First-principles data

[PBE+D3(BJ)] CsPbBr2Cl (P4/mmm): average volume per atom = 39.9 A^3/atom
[GGA-PBE] ordered Cu₃Sn₀.₅Ge₀.₅ (Pmm2): average volume per atom = 13.8 A^3/atom
[MACE-MPA-0 (machine-learned potential)] Mn3Co2Ni7 (P2/m): average volume per atom = 11.4 A^3/atom
[GGA-PBE] Cd₃MnZn₂O₆ (Cm): average volume per atom = 14.7 A^3/atom